Calculated properties

FeCoMnNi(110) in P4mm, #99, 8.2-Å-thick slab by GGA-PBEsol -> calculated band gap 0.00 eV
ordered Ni₂Ge₀.₅Si₀.₅ in Pmn2₁, #31 by MACE-MPA-0 (machine-learned potential) -> volume 11.4 Å³/atom
Cs₆AuCuO₂ in P-6m2, #187 by GGA-PBEsol -> lattice constant a 7.765 Å, lattice constant c 7.014 Å
ordered SnGe₀.₅Si₁.₅N₄ in Pm, #6, Hᵢ× center, 28 atoms/cell by r2SCAN+rVV10 -> net spin moment of the cell 1 μB, largest spin moment on one atom 0.164 μB
HgZn₂SeTe₂(11-20) in P3m1, #156, 8.6-Å-thick slab by PW91 (remark: doubtful: it includes the strain energy of another functional's geometry) -> surface energy 0.09 J/m2
wurtzite GaP in P63mc, (11-20) surface, 7.7 Å film by GGA-PBEsol -> ionization energy 5.54 eV; vs observed: GaP (F-43m): ionisation energy = 6 eV (approximate)
SnPb₃O₄ in I4mm, #107, 2D form, 2L by r²SCAN (remark: doubtful) -> electron affinity 3.17 eV
ZnHfSb₂ in R3m, #160, Cuᵢ× center, 28 atoms/cell by PBE0 (remark: doubtful) -> net spin moment of the cell 1 μB